Calculated properties

| Crystal | Symmetry | System | expt. | Theory | Remark | Result |
|---|---|---|---|---|---|---|
| Mg$_5$PbSe$_6$ | C2/m | - | - | r2SCAN meta-GGA | - | polycrystalline shear wave velocity 2.766 km/s; Debye temperature Θ$_D$ from the average sound velocity 325.9 K |
| ZrTiNbSb | I4/mmm | - | - | SOGGA | - | formation enthalpy -0.41 eV per atom |
| AlV$_2$TaNb$_2$ | C2/m | shear strain of +4.5% between the [001] and [010] directions | - | r2SCAN meta-GGA | - | DOS within ~0.2 eV of E$_F$ 0.924 states/eV per atom; strain energy per atom 7.257 meV atom⁻¹; shearing stress 3.196 GPa |
| La$_2$Se$_2$HF | P$\bar{6}$m2 | - | - | rSCAN | - | formation enthalpy -2.56 eV per atom |
| Sn$_2$Au$_5$Cu$_5$ | P2 | pressurized to 5 GPa | - | SevenNet-l3i5 (machine-learned potential) | - | volume 15.8 Å3/atom |
| Pd$_3$Co | R$\bar{3}$m | pressurized to 10 GPa | Co0.25Pd0.75 (alloy, Fm-3m): magnetic anisotropy constant = 0.07 MJ/m³ (perpendicular film anisotropy Ku = MsHk/2, 50 nm sputtered film on MgO seed, nominal composition, approximate) | DFT (PBEsol) | doubtful | magnetocrystalline anisotropy K per atom (K > 0 for an easy axis) 0.188 meV atom⁻¹; MAE per unit volume (positive for easy-axis anisotropy) 2.293 MJ/m³ |
| Ag$_2$CaS$_2$ | P$\bar{3}$m1 | - | - | TASK | - | CBM effective mass 0.26 mₑ |
| C4H6Cl10Ge4 | P-1 | -1% uniaxial strain along [010] | - | MACE-MPA-0+D3(BJ) (machine-learned potential) | - | strain energy per atom 0.017 meV atom⁻¹; longitudinal stress in uniaxial tension (+) or compression (−) -0.044 GPa |
| In$_2$MgSe$_2$Te$_2$ | C2 | under biaxial strain of -1.2% in the (001) plane | - | r2SCAN meta-GGA | - | theoretical min. direct gap 1.521 eV |
| ZnAl$_5$Ag$_{12}$ | P$\bar{6}$2m | - | - | DFT (PBEsol) | - | theoretical electronic band gap 0.00 eV |
| Ga$_2$In$_2$BAs$_5$ | R3m | under biaxial strain of -1.5% in the (0001) plane | - | DFT (PBEsol) | - | DOS within ~0.2 eV of E$_F$ 0.046 states/eV per atom; strain energy per atom 4.550 meV atom⁻¹; mean in-plane normal stress in the tension-positive convention -2.115 GPa |
| Al$_3$InNSb$_3$ | R3m | - | - | DFT (PBEsol) | - | volume 25.5 Å3/atom |
| CuRb$_2$Br$_7$ | I4/mmm | - | - | MS-PBEl | - | theoretical min. direct gap 0.916 eV |
| NbYGe | I4/mmm | - | - | r2SCAN meta-GGA | - | volume 21.1 Å3/atom |
| TaPt | Pm-3m | - | - | WC | - | reflectance at 589 nm 80.97 %; real part of the complex refractive index at 589 nm 0.655; k at 589 nm 3.320; real part of the complex refractive index at 193 nm 1.679; k at 193 nm 2.603 |
| Al$_6$MoTi | C2/m | - | - | PET-OMat-S (machine-learned potential) | - | G$_{VRH}$ 88.72 GPa; modulus of elasticity (Hill average) 213.8 GPa; Poisson's ratio ν$_H$ in the Hill approximation 0.205; longitudinal sound velocity v$_l$ (polycrystalline) 7.621 km/s; polycrystalline shear wave velocity 4.643 km/s; Debye temperature Θ$_D$ from the average sound velocity 613.5 K |